Simulation summary

According to r2SCAN+rVV10, the 121Sb Mössbauer spectrum of Sb2AsTe (No. 166) has a Sb IS vs. InSb of -4.13 mm/s, an electric quadrupole interaction parameter eQV_zz for antimony of -0.56 mm/s, a principal component of the electric field gradient at the antimony site of 1.28 ×10²¹ V/m² and a Sb quadrupolar asymmetry parameter ηQ of 0.00. According to r2SCAN+U, Sr2GaUO6 (No. 14) has a convex hull distance ΔE_hull of 9 meV atom⁻¹ and a mass density of 7.09 g/cm³. At the r²SCAN level, Ca3MgO4 (No. 47) shows a minimum Mg–O interatomic distance of 2.23 Å and a minimum Ca–O interatomic distance of 2.29 Å. According to r²SCAN, ScAu2Al2 (No. 139) has a volume per atom of 18 Å³ per atom. According to r²SCAN, YRhGe (No. 62) has a reflectivity at 450 nm of 43 %, a reflectivity at 550 nm of 47 %, a reflectivity at 633 nm of 43 % and a reflectivity at 650 nm of 42 %. According to r²SCAN, ZrVP (No. 62) (remark: metallic, and in good metals electrons carry most of the heat) has a κel at room temperature from the Wiedemann–Franz relation of 17 W/(m·K), a Pugh ratio (K/G) of 1.62, a vl of 7.35 km/s, a S-wave velocity VS of 4.28 km/s, an average sound velocity of 4.75 km/s, a TD of 569 K and a minimum lattice thermal conductivity of 1.4 W/(m·K). At the r2SCAN+rVV10 level, K4Tc2OCl10 (I4/mmm) shows a me* (∥ ab) of 22 m₀. According to HSE, AgSnGeTe3 (P21/m) has a calculated band gap with SOC of 0.00 eV.